Simulation summary

* CH2CHN(CH2)CH2* dissociation to CH2CHNCH2* + CH2* on NiSi2(111)-Si: rev-vdW-DF2 N-C distance in the transition state (breaking bond) 2.30 Å, magnitude of the transition state's imaginary frequency (rigid slab) 158 cm-1, net Bader charge on the adsorbate in the transition state -1.67 e, zero-point correction to the forward barrier -0.14 eV
* gas-phase fragmentation [MnOCl2]⁺ (rearranged structure) → [MnCl2]⁺ + O: ωB97M-V//ωB97X-D3(BJ) (remark: not checked against measurements; unsure, as CCSD(T) disagrees) dissociation energy at 0 K 2.66 eV
* amorphous Al2O3 with 7.2 OH per nm², reaction O-H* + MoO2Cl2 → O-MoO2Cl* + HCl at a full inhibitor layer of ethanol (bound by EtOH + OH* → C2H5O* + H2O; 5.4 per nm²), less one molecule per cell,, 1.11 nm² cell: r2SCAN+rVV10 (remark: not checked against measurements; one patch of a glass that a learned potential made; the slab has a lower form) transition-state energy (relative to the separated reactants) -0.41 eV, activation barrier (from the adsorbed state) 0.54 eV, reaction energy (from the separated reactants to the adsorbed products) -0.42 eV, reaction energy (from the separated reactants to the separated products) -0.35 eV
* gas-phase dissociative electron attachment e⁻ + MoO(NMe2)2 → Mo(NMe2)2 + O⁻: r2SCAN-D4//ωB97X-D3(BJ) (remark: not checked against measurements) thermochemical threshold energy at 0 K 5.30 eV
* non-crystalline In–Ga–Zn oxide with [In]:[Ga]:[Zn] = 1:3:6, Zn atom (bonded to 3 O; 2.64 Å from the defect) at interstitial H (charge +1; as a hydroxyl; nearest metals Zn at 2.4 Å, Ga at 2.5 Å, Zn at 2.6 Å, Zn at 2.8 Å and Zn at 2.9 Å): DFT (r2SCAN) (remark: such values missed their lab check; a learned potential made the glass) quadrupole coupling C_Q of ⁶⁷Zn 57.6 MHz, field-gradient asymmetry η 0.12
* NaCl-type MgO with 12 Be substituted for Mg per 16 formula units, most favorable arrangement found, cell and ions relaxed, space group I4132, referred to pseudo-cubic axes a ≤ b ≤ c: PBEsol on r2SCAN+rVV10 geometries (remark: this method missed its lab check; the rock-salt cell is probably only metastable; the structure is a saddle, not a minimum) optical permittivity along a 3.59, optical permittivity along b 3.59, optical permittivity along c 3.59
* Hf(OMe)4 adsorbed on bare W(110), molecularly adsorbed at 0.88 per nm²: rev-vdW-DF2 (remark: the same calculation in r2SCAN+rVV10 missed its lab check; counts from the monomer, though the vapour can be largely dimers) adsorption energy (negative if bound) -3.25 eV
* tetragonal titanium trialuminide in I4/mmm, No. 139, aluminum vacancy defect, Al 4d site, D0_22 structure: LAK + defect scattering theory (remark: not checked against measurements) residual resistivity in the dilute limit (averaged over directions) 18.5 μΩ cm per at.%
* α-quartz silicon dioxide, gallium atom occupying a silicon lattice site, charge +1, spin 1, about C1 symmetry, nucleus: O with 1 Si at 1.69 Å and 1 Ga at 1.93 Å, with the most spin, mean of 2 alike: PBEsol on HSE06 geometries (remark: HSE06, which gave the structure, may spread the hole too far) isotropic ¹⁷O hyperfine coupling a -8.89 MHz, axial ¹⁷O hyperfine coupling b (A∥ = a + 2b) -35.1 MHz, quadrupole coupling eQVzz/h of ¹⁷O -5.29 MHz, net spin on the atom (in its Voronoi cell) 0.506 electrons
* bare NiSi(010), in the setting Pnma, whose b is the shortest axis, Cl atom (in Cl4Si2; bonded to Si, and to Ni of the surface) of reacted Si2Cl6 (split into Cl4Si2 (on Ni and Si) and 2 × Cl (on Si)), coverage 0.89 per nm²: r2SCAN+rVV10 (remark: the thin slab distorts; the surface is metastable, as it has a lower form; other products may be lower) bond length Cl-Si 2.13 Å, bond length Cl-Ni (to the surface) 2.54 Å, height above the adsorbate-free surface's top heavy atom 2.6 Å
* C2H5(a) → CH3CH(a) + H(a) on the Cu(111) facet: harmonic transition-state theory on RPBE//rev-vdW-DF2 log10 of the forward rate constant in s⁻¹ (200 °C) 1.0, log10 of the forward rate constant in s⁻¹ (300 °C) 3.0, log10 of the forward rate constant in s⁻¹ (400 °C) 4.5, log10 of the backward rate constant in s⁻¹ (300 °C, per site at unit coverages) 8.7
* amorphous HfO2 with 6.7 OH per nm², reaction [C2H5O]* + HfCl4 → Cl* + [C2H5O]HfCl3 at a full inhibitor layer of ethanol (bound by EtOH + OH* → C2H5O* + H2O; 5.9 per nm²), less one molecule per cell,, 1.19 nm² cell: r2SCAN+rVV10 (remark: not checked against measurements; in the adsorbed product the ligand only bridges to the surface; one patch of a glass that a learned potential made) reaction energy (from the separated reactants to the adsorbed products) -1.70 eV
* Zn0.67Mg0.33O (wurtzite), Sn content 4.17% of cation sites, compensating cation vacancies 4.17% of cation sites, no applied stress, one SQS realization with cell contents Zn28Mg16Sn2O48, uniformly poled (one domain): r2SCAN+rVV10 (remark: this method missed its lab check) piezoelectric constant d31 -17.5 pm/V, piezoelectric constant d15 -8.4 pm/V
* gaseous Ru(allyl), name: (allyl)ruthenium: binary-encounter-Bethe (BEB) theory on Hartree-Fock orbitals with an ωB97M-V threshold (remark: not checked against measurements; Hartree-Fock's electronic state may differ from DFT's) total electron-impact ionization cross section at 8 eV 0.166 Å², total electron-impact ionization cross section at 10 eV 0.849 Å², total electron-impact ionization cross section at 12 eV 2.11 Å², total electron-impact ionization cross section at 15 eV 4.06 Å², total electron-impact ionization cross section at 20 eV 7.18 Å², total electron-impact ionization cross section at 30 eV 11.3 Å²
* clean C54 TiSi2(001) surface, surface Ti atom (bonded to 6 Si, and to O and C of the adsorbate; level with the adsorbate-free surface's top heavy atom) beside reacted CoCp(CO)2 (split into C5H5Co (on Si and Ti), CO (on Ti) and CO (on Si and Ti)), surface concentration Γ = 0.64 nm⁻²: r2SCAN ΔSCF on r2SCAN+rVV10 geometries (remark: its lab check passed, but had no case like this; the thin slab distorts; the surface is metastable, as it has a lower form; its calibration, in a metal, may not carry over; other products may be lower) core-level Ti 2p3/2 binding energy (from the Fermi level, calibrated to one measured line) 454.01 eV
* the gas-phase silylation BCl3 + Si2H6 → BCl2SiH3 + SiH3Cl: transition-state theory with Eckart tunneling on CCSD(T)//ωB97X-D3(BJ) (remark: not checked against measurements) log10 of the rate constant in cm³ molecule⁻¹ s⁻¹ (100 °C, high-pressure limit) -38.3, log10 of the rate constant in cm³ molecule⁻¹ s⁻¹ (200 °C, high-pressure limit) -33.3, log10 of the rate constant in cm³ molecule⁻¹ s⁻¹ (300 °C, high-pressure limit) -29.9, log10 of the rate constant in cm³ molecule⁻¹ s⁻¹ (400 °C, high-pressure limit) -27.6
* Ga DB backed by three N atoms near the interface of Si3N4 with the polar faces of GaN, d = 0.6 Å into GaN, interface 1: Ga-polar GaN(0001)/Si3N4: hybrid DFT (HSE06) (remark: one site in one model) net spin moment (charge state -1) 0.00 μB, length of the Ga atom's shortest bond, to N (charge state -1) 2.112 Å, intrinsic atomic orbital (IAO) charge of the Ga atom (charge state -1) 0.21 e
* a-AlF3, reaction Al(CH3)* + F* + CH4(g) → Al(CH3)2* + HF(g) at a top Al atom (originally bonded to 5 F), 1.39 nm² surface cell: HSE06-D3(BJ)//r2SCAN+rVV10 (remark: not checked against measurements; a state may be metastable; one site of one small amorphous model) reaction energy of the ligand's uptake 2.86 eV
* Al2O3 on Ga-terminated GaAs(001), model's 48 As atoms bonded to four Ga in the GaAs in a stack: PBEsol on HSE06 geometries (remark: atoms' shifts narrowly missed their lab check; one small model of the interface) mean initial-state As 3d binding-energy shift (relative to the mean line inside the GaAs) -0.03 eV, lowest initial-state As 3d binding-energy shift (relative to the mean line inside the GaAs) -0.40 eV, highest initial-state As 3d binding-energy shift (relative to the mean line inside the GaAs) 0.13 eV
* Al2O3 on (0001) Al0.25Ga0.75N, Al atom (bonded to 2 O at 1.79 to 1.94 Å and 2 N at 1.87 to 1.89 Å; 2.0 Å from the defect's centre; 0.8 Å into the Al0.25Ga0.75N from the interface at the Ga face (0001) of Al0.25Ga0.75N) at an N vacancy (charge +3; 1.5 Å into the Al0.25Ga0.75N from the interface at the Ga face (0001) of Al0.25Ga0.75N) in a stack: PBEsol ΔSCF on HSE06 geometries (remark: atoms' shifts narrowly missed their lab check; one small model of the interface; the glass has partly ordered; includes a wider rearrangement of the stack; atoms move off their sites; the frozen core made Al's shifts 12% off in test molecules) final-state (screening) part of the Al 2p shift (relative to the mean line inside the Al0.25Ga0.75N without the defect) 0.25 eV
* Cu2O(100) model of the Cu native oxide, with 5.6 bridging OH sites per nm², methoxo(methyl)bis(methylcyclopentadienyl)hafnium adsorbed, 1.43 nm² supercell: rev-vdW-DF2//r2SCAN+rVV10 (remark: not checked against measurements) molecular adsorption energy (negative if bound) -0.93 eV
* Si(111):H with a single H on every topmost Si atom, C atom (in C5H9O2; bonded to H and 2 C) of reacted acetylacetone (enol) (turned into C5H9O2 (with H from the slab, on Si)), surface concentration Γ = 0.87 nm⁻²: r2SCAN ΔSCF on r2SCAN+rVV10 geometries (remark: not checked against measurements; other products may be lower) core-level C 1s binding-energy shift (relative to C bonded to H and 2 C in gaseous Hacac) -1.62 eV, initial-state part of the C 1s shift (relative to C bonded to H and 2 C in gaseous Hacac) -0.21 eV, final-state (screening) part of the C 1s shift (relative to C bonded to H and 2 C in gaseous Hacac) -1.41 eV
* NaCl-type MgO with 4 Be substituted for Mg per 16 formula units, single SQS, (111) film under +1% biaxial strain, space group P1, pseudocubic axes a ≤ b ≤ c: DFT-LDA (remark: the same calculation in PBEsol on the r2SCAN+rVV10 structure missed its lab check; for one orientation of the dopants) optical permittivity along a 3.15, optical permittivity along b 3.15, optical permittivity along c 3.14
* adsorbate-free Rh (111) facet, C atom (bonded to 2 O and C, and to Rh of the surface) of intact adsorbed CF3COOH, surface concentration Γ = 1.01 nm⁻²: PBEsol ΔSCF on r2SCAN+rVV10 geometries (remark: its lab check passed, but had no case like this) core-level C 1s binding energy (from the Fermi level, calibrated to one measured line) 286.45 eV
* undercoordinated C atom with three Si neighbours near the interface of 4H-SiC/SiO2 on the polar faces of the 4H-SiC, 0.8 Å into the 4H-SiC from interface 2, the C face, (000-1), of 4H-SiC against SiO2, total charge 0, reaction: C-H + H2O → C-OH + H2: hybrid DFT (HSE06) (remark: one path at one site in one model; an end point may not be fully relaxed; not checked against measurements) reverse barrier 3.86 eV
* the sublimation 1/2 Ir2(cod)2(OEt)2(s) → IrC10H17O(g), molecular crystal, space group P2/c, 2 formula units per primitive cell: rev-vdW-DF2 (remark: this method missed its lab check on differences between like compounds; this functional's sublimation energies depend on the pseudopotentials) static sublimation energy (no vibrations) 215.7 kJ/mol, sublimation enthalpy at 298 K (estimated as the static energy minus 2RT) 210.7 kJ/mol
* ligand-transfer intermediate in the gas-phase reaction IrCl(CO)3 + AlH(CH3)2 → IrH(CO)3 + Al(CH3)2Cl, S = 0, old bonds retained and new bonds formed, not on the reaction path: PBE0-D3(BJ)//ωB97X-D3(BJ) (remark: not checked against measurements) enthalpy at 298 K relative to the separated reactants -175.2 kJ/mol
* Ru(0001) (clean surface), ordered monolayer of the alkyne C20H38 (R-C≡CH → RCC* + ½ H2, R = octadecyl): rev-vdW-DF2 (remark: not checked against measurements; a small difference, which magnifies errors) reaction energy per added molecule (on going from 3.97 to 4.54 per nm², negative if favourable) -3.1 eV, reaction energy per added molecule (on going from 4.54 to 5.29 per nm², negative if favourable) -3.3 eV
* RuAl(110) (clean surface), surface Ru atom (bonded to H, 6 Al and 4 Ru; 0.1 Å above the adsorbate-free surface's top heavy atom; one of 2 alike) beside reacted BuSH (split into C4H9S (on Ru) and H (on Ru)), surface concentration Γ = 1.00 nm⁻²: RPBE ΔSCF on r2SCAN+rVV10 geometries (remark: its lab check passed, but had no case like this; other products may be lower) core-level Ru 3d5/2 binding-energy shift (relative to the substrate's own line) -0.07 eV
* cyclic CCCHCHCH adsorbed on Si-terminated TaSi2(10-12): rev-vdW-DF2 (remark: the surface itself rearranges) net Bader charge on the adsorbate -1.84 e, work function change on adsorption (one adsorbate per 1.53 nm²) -0.44 eV, highest harmonic wavenumber of the adsorbate 3126 cm-1
* Pca2₁ ZrO2 with 6.25% Er on cation sites, compensated by vacancies on 1.56% of O sites, (001) thin film under +2% epitaxial strain, equal biaxial, one Zr30Er2O63 SQS supercell, single-domain, Cartesian 1 along the longest lattice vector of the polar cell, 3 along +P with fluorite as the zero of polarization: r2SCAN+rVV10 clamped-ion piezoelectric constant e33 0.56 C/m², internal-strain part of the piezoelectric constant e33 -2.63 C/m², clamped-ion elastic constant C33 397 GPa
* gas-phase dissociative ionization e⁻ + SnCl2(NMe2)2 → SnCl(NMe2)2⁺ + Cl + 2 e⁻: B2GP-PLYP-D3(BJ)//ωB97X-D3(BJ) (remark: not checked against measurements; a ground state's spin is unsure) thermochemical threshold energy at 0 K 10.54 eV